tetragonal Pt5Cu [P4/mmm], neutral O_i, 24-atom cell by DFT-r2SCAN => electronic density of states near the Fermi level (within about 0.4 eV) 1.233 states/eV per atom
trigonal K3ZrTa2O9 [P-3m1] by r2SCAN+rVV10 => electronic density of states near the Fermi level (within about 0.4 eV) 0.394 states/eV per atom
cubic IrRhZnGa [F-43m] by DFT-HSE06 => electronic density of states near the Fermi level (within about 0.4 eV) 0.203 states/eV per atom, shear modulus (VRH average) 107.1 GPa, E_VRH 277.2 GPa, C11 347.5 GPa, C12 162.7 GPa, C44 118.2 GPa
monoclinic Ti3Nb3Ge4 [C2] by vdW-DF3-opt1 => electronic density of states near the Fermi level (within about 0.4 eV) 0.468 states/eV per atom
monoclinic Mo2Si3C5 [Cm], neutral V_Si (site 1 of 2), 30-atom cell by DFT-PBEsol => electronic density of states near the Fermi level (within about 0.4 eV) 0.413 states/eV per atom
hexagonal Mg2RuGa [P63/mmc], Mn_Ru, 1 in 8 by AM05 => electronic density of states near the Fermi level (within about 0.4 eV) 0.600 states/eV per atom, spin polarisation near the Fermi level -8.15 %, total spin magnetic moment of the cell 2.9 μ_B, maximum local spin moment 3.221 μ_B
La2Sc2Ge2N [I4/mmm], neutral La-on-Sc antisite, 35-atom cell by DFT-r2SCAN => electronic density of states near the Fermi level (within about 0.4 eV) 0.594 states/eV per atom
monoclinic Zr4Se3Te5 [Pm] by rVV10 => electronic density of states near the Fermi level (within about 0.4 eV) 0.311 states/eV per atom, shear modulus (VRH average) 18.98 GPa, E_VRH 47.01 GPa, Poisson's ratio (Voigt–Reuss–Hill average) 0.238